Calculated properties

1. Pt1 Se4, 2D form: N12 work function Φ 4.7 eV
2. Al3 Cu7(100) surface (C2/m, #12), 19.2-Å-thick slab: GGA-PBEsol work function Φ 4.3 eV
3. TiCrAlC (P-6m2), (11-20) surface, 5.8 Å film: DFT-LDA work function Φ 3.6 eV
4. Sc5BiSe4 (Immm), (001) surface, 9.7 Å film: GGA-PBEsol work function Φ 3.3 eV
5. Au2 Pd6 Pt1(100) surface (C2/m, #12), 4.2-Å-thick slab: HSE work function Φ 5.0 eV
6. Nb1 Ni1(110) surface (P4/mmm, #123), 9.6-Å-thick slab: r²SCAN work function Φ 4.1 eV
7. Ir5 Rh1(110) surface (Amm2, #38), 5.8-Å-thick slab: BLYP work function Φ 4.3 eV
8. Ge2 Ni1 Y1(100) surface (Cmcm, #63), 6.1-Å-thick slab: r2SCAN+rVV10 work function Φ 4.3 eV
9. Ge1 Ir1 La1 N1, (100)-oriented film, thickness t ≈ 10 Å (ordered-cell indices), Pd substitution at the outermost Ir sites: HSE work function Φ 2.8 eV
10. Ca3 Ir4 Sn4(100) surface (I-43m, #217), 8.0-Å-thick slab: SG4 work function Φ 4.2 eV
11. Ti6Bi2P (P-62m), (10-10) surface, 6.3 Å film: HSE work function Φ 3.8 eV
12. N6 Sc1 Y2 Zr3(010) surface (C2/m, #12), 9.8-Å-thick slab: r²SCAN work function Φ 2.7 eV